cadmium mercury beryllium sulfide (CdHgBe2S4) in P3m1; PBE; energy of formation -0.58 eV per atom
Sr2ZrSnO6 in I4/m; SevenNet-l3i5+D3(BJ) (machine-learned potential) (remark: without LO-TO splitting); top optical phonon 784 cm⁻¹